First-principles data

Crystal & Theory & Remark & Result \\
\hline
β-Ga2O3–β-Al0.25In0.25Ga1.5O3 heterointerface on a (010) β-Ga2O3 substrate & a dielectric-dependent hybrid + SOC & this method failed a lab check: barrier for holes & E_v(β-Ga2O3) - E_v(β-Al0.25In0.25Ga1.5O3) -0.0284 eV \\
AgNbO3–BaSnO3 heterointerface on a (001) PrScO3 substrate & a dielectric-dependent hybrid + SOC & - & E_v(AgNbO3) - E_v(BaSnO3) 1.28 eV; theoretical E_g(AgNbO3) 2.21 eV; theoretical E_g(BaSnO3) 3.55 eV \\
AlGaN (68.75% Al)–GaN heterointerface on a (0001) In0.0625Al0.9375N substrate & HSE06 + SOC & this method failed a lab check: barrier for holes & E_v(Al0.6875Ga0.3125N) - E_v(GaN) -0.600 eV \\
In0.3125Ga0.6875As0.3125Sb0.6875–In0.5Al0.5As0.625Sb0.375 heterointerface on a (001) GaSb substrate & HSE06 + SOC & - & E_v(In0.3125Ga0.6875As0.3125Sb0.6875) - E_v(In0.5Al0.5As0.625Sb0.375) 0.395 eV; theoretical E_g(In0.5Al0.5As0.625Sb0.375) 0.954 eV \\
NaSbO3–PbTiO3 heterointerface on a (001) LSAT substrate & a dielectric-dependent hybrid + SOC & - & E_v(NaSbO3) - E_v(PbTiO3) -2.21 eV; theoretical E_g(NaSbO3) 3.63 eV; theoretical E_g(PbTiO3) 2.30 eV \\
AgNbO3/KNbO3 on AgNbO3(001) & a dielectric-dependent hybrid + SOC & - & E_v(AgNbO3) - E_v(KNbO3) 0.763 eV; theoretical E_g(AgNbO3) 2.26 eV; theoretical E_g(KNbO3) 2.96 eV \\
Ge/GaAs0.6875Sb0.3125 on GaAs(110) & HSE06 + SOC & - & E_v(Ge) - E_v(GaAs0.6875Sb0.3125) 0.122 eV; theoretical E_g(Ge) 0.711 eV; theoretical E_g(GaAs0.6875Sb0.3125) 0.940 eV \\
ZnO–CdZnO (18.75% Cd) heterointerface on a (0001) Cd0.125Zn0.875O substrate & HSE06 + SOC & this method failed a lab check: barrier for holes & E_v(ZnO) - E_v(Cd0.1875Zn0.8125O) -0.108 eV \\
AgNbO3–SrZr0.75Hf0.25O3 heterointerface on a (001) NdScO3 substrate & a dielectric-dependent hybrid + SOC & - & E_v(AgNbO3) - E_v(SrZr0.75Hf0.25O3) 1.33 eV; theoretical E_g(AgNbO3) 2.22 eV; theoretical E_g(SrZr0.75Hf0.25O3) 5.97 eV \\
K0.5Ag0.5NbO3–CaSnO3 heterointerface on a (001) KTaO3 substrate & a dielectric-dependent hybrid + SOC & - & E_v(K0.5Ag0.5NbO3) - E_v(CaSnO3) 1.07 eV; theoretical E_g(K0.5Ag0.5NbO3) 2.71 eV; theoretical E_g(CaSnO3) 4.83 eV \\
AlGaN (37.5% Al)–InGaN (25% In) heterointerface on a (0001) In0.125Ga0.875N substrate & HSE06 + SOC & this method failed a lab check: barrier for holes & E_v(Al0.375Ga0.625N) - E_v(In0.25Ga0.75N) -0.350 eV \\
β-Ga2O3/β-Al1.5In0.5O3 on β-Al0.5Ga1.5O3(001) & a dielectric-dependent hybrid + SOC & this method failed a lab check: barrier for holes & E_v(β-Ga2O3) - E_v(β-Al1.5In0.5O3) 0.206 eV \\
Ca0.5Pb0.5TiO3/NaSbO3 on LaAlO3(001) & a dielectric-dependent hybrid + SOC & - & E_v(Ca0.5Pb0.5TiO3) - E_v(NaSbO3) 2.69 eV; theoretical E_g(Ca0.5Pb0.5TiO3) 2.05 eV; theoretical E_g(NaSbO3) 4.08 eV \\
MgZnO (12.5% Mg)–CdZnO (25% Cd) heterointerface on a (10−10) Mg0.1875Zn0.8125O substrate & HSE06 + SOC & this method failed a lab check: barrier for holes & E_v(Mg0.125Zn0.875O) - E_v(Cd0.25Zn0.75O) -0.164 eV \\
Ge–In0.3125Ga0.6875As0.625P0.375 heterointerface on a (110) GaAs substrate & HSE06 + SOC & - & E_v(Ge) - E_v(In0.3125Ga0.6875As0.625P0.375) 0.622 eV; theoretical E_g(Ge) 0.711 eV; theoretical E_g(In0.3125Ga0.6875As0.625P0.375) 1.34 eV \\
Y0.5Bi0.5InO3–KTa0.75Sb0.25O3 heterointerface on a (001) KTa0.75Sb0.25O3 substrate & a dielectric-dependent hybrid + SOC & - & E_v(Y0.5Bi0.5InO3) - E_v(KTa0.75Sb0.25O3) 1.20 eV; theoretical E_g(Y0.5Bi0.5InO3) 4.19 eV; theoretical E_g(KTa0.75Sb0.25O3) 4.12 eV \\
CaSnO3–AgNbO3 heterointerface on a (001) LaAl0.5Sc0.5O3 substrate & a dielectric-dependent hybrid + SOC & - & E_v(CaSnO3) - E_v(AgNbO3) -1.58 eV; theoretical E_g(CaSnO3) 5.12 eV; theoretical E_g(AgNbO3) 2.25 eV \\
β-(In0.125Ga0.875)2O3–β-Ga2O3 heterointerface on a (−201) β-Ga2O3 substrate & a dielectric-dependent hybrid + SOC & this method failed a lab check: barrier for holes & E_v(β-(In0.125Ga0.875)2O3) - E_v(β-Ga2O3) 0.145 eV \\
LaGaO3–KNbO3 heterointerface on a (001) SrTiO3 substrate & a dielectric-dependent hybrid + SOC & - & E_v(LaGaO3) - E_v(KNbO3) -0.0607 eV; theoretical E_g(LaGaO3) 5.78 eV; theoretical E_g(KNbO3) 2.98 eV \\
β-(In0.125Ga0.875)2O3–β-Al0.25In0.5Ga1.25O3 heterointerface on a (−201) β-Al0.25In0.5Ga1.25O3 substrate & a dielectric-dependent hybrid + SOC & this method failed a lab check: barrier for holes & E_v(β-(In0.125Ga0.875)2O3) - E_v(β-Al0.25In0.5Ga1.25O3) -0.188 eV \\
AgNbO3–NaSbO3 heterointerface on a (001) NaSbO3 substrate & a dielectric-dependent hybrid + SOC & - & E_v(AgNbO3) - E_v(NaSbO3) 1.98 eV; theoretical E_g(AgNbO3) 1.98 eV; theoretical E_g(NaSbO3) 3.82 eV \\
AlN–AlGaN (75% Al) heterointerface on a (0001) AlN substrate & HSE06 + SOC & this method failed a lab check: barrier for holes & E_v(AlN) - E_v(Al0.75Ga0.25N) -0.127 eV \\
β-(Al0.25Ga0.75)2O3–β-Al1.5In0.25Ga0.25O3 heterointerface on a (−201) β-Ga2O3 substrate & a dielectric-dependent hybrid + SOC & this method failed a lab check: barrier for holes & E_v(β-(Al0.25Ga0.75)2O3) - E_v(β-Al1.5In0.25Ga0.25O3) 0.160 eV \\
Ca0.5Pb0.5TiO3–NaSbO3 heterointerface on a (001) Sr0.5Ca0.5GeO3 substrate & a dielectric-dependent hybrid + SOC & - & E_v(Ca0.5Pb0.5TiO3) - E_v(NaSbO3) 2.81 eV; theoretical E_g(Ca0.5Pb0.5TiO3) 2.05 eV; theoretical E_g(NaSbO3) 4.22 eV \\
GaN–AlGaN (56.25% Al) heterointerface on a (10−10) GaN substrate & HSE06 + SOC & this method failed a lab check: barrier for holes & E_v(GaN) - E_v(Al0.5625Ga0.4375N) 0.341 eV \\
SrTiO3/NaSbO3 on CaTiO3(001) & a dielectric-dependent hybrid + SOC & - & E_v(SrTiO3) - E_v(NaSbO3) 1.20 eV; theoretical E_g(SrTiO3) 3.65 eV; theoretical E_g(NaSbO3) 3.93 eV \\
In0.125Ga0.875N/Al0.375Ga0.625N on GaN(0001) & HSE06 + SOC & this method failed a lab check: barrier for holes & E_v(In0.125Ga0.875N) - E_v(Al0.375Ga0.625N) 0.374 eV \\
β-(Al0.125Ga0.875)2O3–β-Al0.75In0.5Ga0.75O3 heterointerface on a (001) β-Al0.75In0.5Ga0.75O3 substrate & a dielectric-dependent hybrid + SOC & this method failed a lab check: barrier for holes & E_v(β-(Al0.125Ga0.875)2O3) - E_v(β-Al0.75In0.5Ga0.75O3) 0.00825 eV \\
K0.5Ag0.5NbO3–CaSnO3 heterointerface on a (001) SrTiO3 substrate & a dielectric-dependent hybrid + SOC & - & E_v(K0.5Ag0.5NbO3) - E_v(CaSnO3) 1.23 eV; theoretical E_g(K0.5Ag0.5NbO3) 2.59 eV; theoretical E_g(CaSnO3) 5.19 eV \\
β-(In0.125Ga0.875)2O3–β-AlGaO3 heterointerface on a (010) β-Al0.5In0.25Ga1.25O3 substrate & a dielectric-dependent hybrid + SOC & this method failed a lab check: barrier for holes & E_v(β-(In0.125Ga0.875)2O3) - E_v(β-AlGaO3) -0.0337 eV \\
InAsSb (12.5% Sb)–In0.25Al0.75As0.5625Sb0.4375 heterointerface on a (001) In0.75Al0.25As substrate & HSE06 + SOC & - & E_v(InAs0.875Sb0.125) - E_v(In0.25Al0.75As0.5625Sb0.4375) 0.223 eV; theoretical E_g(InAs0.875Sb0.125) 0.139 eV \\
β-(Al0.25Ga0.75)2O3–β-Al1.25In0.25Ga0.5O3 heterointerface on a (−201) β-Ga2O3 substrate & a dielectric-dependent hybrid + SOC & this method failed a lab check: barrier for holes & E_v(β-(Al0.25Ga0.75)2O3) - E_v(β-Al1.25In0.25Ga0.5O3) 0.106 eV \\